{"formula": "Ga5Ni2Ti4", "sg": "No. 10", "xc": "r²SCAN", "Ti 3d electron count per atom (filled states)": 2.9, "normalized first moment of the occupied Ti 3d projected density of states about EF [eV]": -1.86, "Ni 3d electron count per atom (filled states)": 8.8, "normalized first moment of the occupied Ni 3d projected density of states about EF [eV]": -2.49, "Ga 4s electron count per atom (filled states)": 1.1, "normalized first moment of the occupied Ga 4s projected density of states about EF [eV]": -6.77}
{"formula": "AgIn5Sc2", "sg": "No. 55", "xc": "r²SCAN", "In 5p electron count per atom (filled states)": 2.2, "normalized first moment of the occupied In 5p projected density of states about EF [eV]": -3.23}
{"formula": "GaGe4La2Pt3", "sg": "No. 115", "xc": "r²SCAN", "Ga 4s electron count per atom (filled states)": 1.1, "normalized first moment of the occupied Ga 4s projected density of states about EF [eV]": -6.80, "Ga 4p electron count per atom (filled states)": 2.0, "normalized first moment of the occupied Ga 4p projected density of states about EF [eV]": -4.39, "Ge 4s electron count per atom (filled states)": 1.4, "normalized first moment of the occupied Ge 4s projected density of states about EF [eV]": -9.11}
{"formula": "NbSi2Zr2", "sg": "No. 127", "xc": "r²SCAN", "Zr 4d electron count per atom (filled states)": 3.2, "normalized first moment of the occupied Zr 4d projected density of states about EF [eV]": -2.10, "Nb 4d electron count per atom (filled states)": 4.3, "normalized first moment of the occupied Nb 4d projected density of states about EF [eV]": -1.59, "Si 3p electron count per atom (filled states)": 2.9, "normalized first moment of the occupied Si 3p projected density of states about EF [eV]": -3.14}